Simulation summary

LiAc2USe6 (R3) / r2SCAN+rVV10 / magnetic moment 0.00 μB per atom
ZrI2 (P-1) / r2SCAN+rVV10 / magnetic moment 0.00 μB per atom
Mn2Pd8Te (C2/m) / r2SCAN meta-GGA / magnetic moment 0.00 μB per atom
MnCo3Al2 (P4/mmm) / r2SCAN meta-GGA / magnetic moment 0.00 μB per atom
K2Y2UTe6 (C2/m) / r2SCAN+rVV10 / magnetic moment 0.00 μB per atom
InV(BF4)F2 (P1) / r2SCAN+U+rVV10 / magnetic moment 0.33 μB per atom
PuB6 (Pm-3m) / r2SCAN meta-GGA / magnetic moment 0.00 μB per atom
Ti3CoAl3Si2 (P-62m) / r2SCAN meta-GGA / magnetic moment 0.27 μB per atom
La2Co3Si (R-3m) / r2SCAN meta-GGA / magnetic moment 0.05 μB per atom
Nb6Mo3Mn (P2_1/m) / r2SCAN meta-GGA / magnetic moment 0.00 μB per atom
La5RuAg4 (P4/mmm) / r2SCAN meta-GGA / magnetic moment 0.04 μB per atom
Li2Mg2MnFe(PO4)4 (P1) / r2SCAN+U / magnetic moment 0.00 μB per atom